First-principles data

Formula, Space group, Case, Functional, Remark, γ_surf [J m⁻²]
ZrTaN3, Pnma, "(001)-oriented surface, film thickness 12.0 Å", DFT (PBEsol), -, 3.04
Ca3Pd2Sn3, C2/m, "(010)-oriented surface, film thickness 11.5 Å", BEEF-vdW, doubtful: it includes the strain energy of another functional's geometry, 1.01